(101) surface of α-cristobalite SiO₂ with a single-silanol density of 4.9 nm⁻², N atom (in C7H13N2Zr; bonded to 2 C and Zr) of the adsorbed product of the step O-Zr(C5H5)(NMe2)2* + NH3 → O-Zr(C5H5)(NH2)(NMe2)* + HNMe2 (earlier: ZrCp(NMe2)3 binds at O-H and loses NMe2 as HNMe2), coverage 0.61 per nm²; HSE06 ΔSCF on r2SCAN+rVV10 geometries (remark: not checked against measurements; the product may have lower forms); N 1s BE shift relative to the average over 3 N atoms with 2 C and one Zr neighbor in free ZrCp(NMe2)3 molecules: 0.67 eV
HfSiO4 [I41/amd], N on O's site next to N on O's site, charge +1, spin 1/2, about C1 symmetry, nucleus: Hf with 6 O at 2.04 to 2.40 Å and 2 N at 2.14 to 2.25 Å, 2.14 Å from the atom with the most spin; DD-PBE0 on HSE06 geometries (remark: a lower, rearranged state exists); site spin magnetisation (Voronoi-cell integration): 0.007 electrons